With scalar-relativistic Hartree-Fock, we obtain for an isolated neutral K–In atom pair (lowest electronic state found, relative to the separate atoms) (remark: not checked against measurements) a V(r = 0.6 Å) of 982.0 eV, a V(r = 0.7 Å) of 576.4 eV, a V(r = 0.8 Å) of 351.0 eV, a V(r = 0.9 Å) of 225.2 eV, a V(r = 1 Å) of 150.9 eV and a V(r = 1.1 Å) of 104.1 eV. With DD-RSH-CAM, we obtain for a substitutional Na impurity at the Ga site (Na_Ga) in CuAu-ordered AlGaAs2 (an ordered alloy) (remark: may be too deep) a (0/-) thermodynamic transition level above the valence band edge of 0.37 eV, a (0/-) thermodynamic transition level below the conduction band edge of 1.66 eV, a (-/2-) thermodynamic transition level above the valence band edge of 0.81 eV and a (-/2-) thermodynamic transition level below the conduction band edge of 1.23 eV.